First-principles data

formula; case; method; remark; molecular E_ads, negative for exothermic adsorption [eV]
amorphous SiO2 with 4.1 OH per nm²; "tricarbonyl(trimethylenemethane)ruthenium adsorbed on a full inhibitor layer of octylphosphonic acid (bound by OctPO3H2 + OH* → PC8H18O3* + H2O; 4.1 per nm²), less one molecule per cell,, 1.45 nm² cell"; HSE06-D3(BJ)//r²SCAN+rVV10; "not checked against measurements; one patch of a glass that a learned potential made; the reference layer relaxed to a lower form; the slab has a lower form"; -0.54
bare TiN(100); "Co(CO)3(NO) adsorbed on a full inhibitor layer of aniline (bound by aniline → C6H6N* + ½ H2; 4.5 per nm²), less one molecule per cell,, 1.78 nm² cell"; rev-vdW-DF2//r²SCAN+rVV10; "not checked against measurements; it binds more strongly between the inhibitors"; -0.36
bare tungsten(110); "tetrakis(dimethylamido)hafnium adsorbed on a full inhibitor layer of 1-octanethiol (bound by OctSH → C8H17S* + ½ H2; 6.1 per nm²), 1.48 nm² supercell"; optB88-vdW//r²SCAN+rVV10; not checked against measurements; -0.70
bare Cu(111); "(ethylcyclopentadienyl)(pyrrolyl)ruthenium adsorbed on a full inhibitor layer of butanethiol (bound by BuSH → C4H9S* + ½ H2; 6.1 per nm²), 1.48 nm² cell"; r²SCAN+rVV10; not checked against measurements; -0.39